Simulation summary

At the DFT (r2SCAN) level, MnRuBi<sub>4</sub> intermetallic (#10) shows a net magnetic moment of 0.69 μB/atom. According to PET-OMAD-S (machine-learned potential), a (110)-oriented surface of SrSn<sub>2</sub>Se<sub>3</sub> (strontium tin selenide) (#26) (11.3-Å-thick slab) has a surface energy of 0.38 J/m2. According to DFT (LDA), the (100) surface of In3Al2AsSb4 (C2) (19.8 Å film) has an electron affinity of 4.14 eV. At the r2SCAN+D3(BJ) level, SnSSe (#26) shows a formation energy of -0.50 eV/atom. At the DSH level, FrNa2Cu3P2 (R-3m) shows a computed widest gap near the Fermi level of 1.705 eV and a computed gap between filled and empty levels of 1.705 eV. At the DFT-PBEsol level, a (10-11) film of AgCu2Sn4 (about 7 Å thick (on the ordered crystal's own axes), with In for the outermost Sn) shows a mean distance to the nearest neighbour of 2.642 Å, a height between the outermost atoms of 5.649 Å and a distance from a replaced site to the nearest atom of the rest of the film of 2.690 Å. According to DFT-PBEsol, Zn<sub>4</sub>Ga<sub>6</sub>AlIn<sub>5</sub> intermetallic (#12) has a mean distance from Al to its 12 nearest neighbours of 3.056 Å and a mean distance from In to its 12 nearest neighbours of 3.027 Å. According to DFT (r2SCAN), a Pb dopant on a Mg site (Pb<sub>Mg</sub>) in MgC<sub>2</sub> (magnesium carbide) (#136) (1/16 substitution) has a substitution energy of 4.08 eV. According to DFT-PBEsol, a Ce<sub>2</sub>O<sub>2</sub>S(11-20) slab (#164) (7.8-Å-thick slab) has a surface energy of 1.10 J/m2. According to vdW-DF2, a (100)-oriented surface of LaZnNiGe<sub>2</sub> (lanthanum zinc nickel germanide) (#119) (8.3-Å-thick slab) has a work function of 4.13 eV. According to DFT (r2SCAN), a (010)-oriented surface of BaSi (barium silicide) (#62) (10.2-Å-thick slab) (remark: doubtful: it includes the strain energy of another functional's geometry) has a surface energy of 0.52 J/m2. According to hybrid DFT (HSE06), the (010) surface of HfNbCoSi2 (C2/m) (7.6 Å film) (remark: doubtful: it includes the strain energy of another functional's geometry) has a surface energy of 2.70 J/m2.